First-principles data

r²SCAN gives KMnAs (P4/nmm) a minimum site-exchange energy of two unlike atoms of 3.88 eV.

r²SCAN+rVV10 predicts that ordered Hg0.5Cd0.5Te0.5Se0.5 (R3m) has a minimum site-exchange energy of two unlike atoms of 0.13 eV.

r²SCAN gives Ag2HgSiS4 (I-42m) a minimum site-exchange energy of two unlike atoms of 0.19 eV.

r²SCAN predicts that Y3PdSi2 (Pnma) has a minimum site-exchange energy of two unlike atoms of 0.90 eV.

r²SCAN predicts that FeNi7 (Fm-3m) has a minimum site-exchange energy of two unlike atoms of -0.10 eV.

r²SCAN predicts that ScFeGa5 (P4/mmm) has a minimum site-exchange energy of two unlike atoms of 1.82 eV.

HSE06 gives stannite Cu2MgSnS4 a minimum site-exchange energy of two unlike atoms of 0.30 eV.

r²SCAN gives Li4TiS4 (I-42m) a minimum site-exchange energy of two unlike atoms of 2.20 eV.

r²SCAN predicts that Y2SiP (Cmcm) (remark: another defect is cheaper) has a minimum site-exchange energy of two unlike atoms of 6.59 eV.

r²SCAN gives MnNi6Zn (P4/mmm) a minimum site-exchange energy of two unlike atoms of 0.11 eV.

r²SCAN+rVV10 gives La3Cu3Bi4 (I-43d) (remark: another defect is cheaper) a minimum site-exchange energy of two unlike atoms of 4.62 eV.

r²SCAN predicts that MnPd4 (I4/m) has a minimum site-exchange energy of two unlike atoms of 0.20 eV.

r²SCAN gives Zr6FeBi2 (P-62m) a minimum site-exchange energy of two unlike atoms of 1.28 eV.

r²SCAN gives PaFeAl (P-62m) (elements: metals) a minimum site-exchange energy of two unlike atoms of 1.05 eV.

r²SCAN+rVV10 gives ordered CuInTe1.5S0.5 (C2) a minimum site-exchange energy of two unlike atoms of 0.73 eV.

r²SCAN gives Sc7Ru2Te2 (Imm2) a minimum site-exchange energy of two unlike atoms of 1.85 eV.

r²SCAN predicts that SrAg6Ge2 (P4/mmm) has a minimum site-exchange energy of two unlike atoms of 0.68 eV.

r²SCAN predicts that La2ZnBi4 (P-4m2) (elements: metals) (remark: another defect is cheaper) has a minimum site-exchange energy of two unlike atoms of 2.24 eV.

r²SCAN predicts that γ′-Fe3PdN has a minimum site-exchange energy of two unlike atoms of 1.03 eV.

r²SCAN gives Ca3MgTe4 (Cmmm) a minimum site-exchange energy of two unlike atoms of -0.07 eV.

r²SCAN+rVV10 predicts that BaAs2 (P21/m) (remark: another defect is cheaper) has a minimum site-exchange energy of two unlike atoms of 2.06 eV.

r²SCAN predicts that ZrTaN (P4/nmm) has a minimum site-exchange energy of two unlike atoms of 2.22 eV.

r²SCAN predicts that CsLu2CuSe4 (Cmcm) (elements: metals) (remark: another defect is cheaper) has a minimum site-exchange energy of two unlike atoms of 2.14 eV.

r²SCAN predicts that NiAs-type IrSn (P63/mmc) has a minimum site-exchange energy of two unlike atoms of 3.07 eV.

r²SCAN predicts that La3Mg2Pd3In (Amm2) has a minimum site-exchange energy of two unlike atoms of -0.13 eV.

r²SCAN predicts that fluorite-type PtGa2 (Fm-3m) has a minimum site-exchange energy of two unlike atoms of 1.85 eV.

r²SCAN predicts that SrAu3Al3 (Pmmn) has a minimum site-exchange energy of two unlike atoms of 0.78 eV.

r²SCAN gives Ag3Al (Pmmn) a minimum site-exchange energy of two unlike atoms of 0.02 eV.

r²SCAN+rVV10 gives Sc4GeTe4 (C2/m) a minimum site-exchange energy of two unlike atoms of 1.11 eV.

r²SCAN gives Fe5Al3Ge2 (Cmcm) a minimum site-exchange energy of two unlike atoms of -0.08 eV.

r²SCAN predicts that VCo2B4 (Immm) (elements: metals) has a minimum site-exchange energy of two unlike atoms of 2.87 eV.

r²SCAN gives Mn2Ge (P63/mmc) a minimum site-exchange energy of two unlike atoms of 1.60 eV.